## N on O's site with added H near the interface of amorphous Al2O3 on amorphous InGaZnO4, 6.6 Å into the amorphous InGaZnO4 from interface 2
r2SCAN results
remark: one site in one model; the passivant doesn't stay bonded at the defect; its depth differs with its charge; this method missed its lab check
O-H bond length (charge state +6): 0.976 Å
harmonic O-H stretch wavenumber (charge state +6): 3555 cm-1
anharmonic O-H stretch wavenumber (charge state +6): 3341 cm-1
harmonic O-D stretch wavenumber (charge state +6): 2588 cm-1
anharmonic O-D stretch wavenumber (charge state +6): 2475 cm-1